According to DFT-r2SCAN, ThPtSi (space group I41md) has an unscreened Drude plasma energy of 3.05 eV, a lowest principal unscreened plasma frequency of 2.18 eV, a lowest-energy plasmon of 14.96 eV, a solar absorptance of an opaque sample of 51 %, a light transmittance τ<sub>v</sub> of a 10 nm layer of 31 % and a spectral width of the hyperbolic regime of 0.00 eV.

According to DFT-HSE06, AgFr<sub>2</sub>I<sub>6</sub>Y (space group Fm-3m) has a calculated direct band gap of 3.77 eV, a calculated band gap with SOC of 3.38 eV and a calculated spin-orbit-corrected direct band-gap energy of 3.53 eV.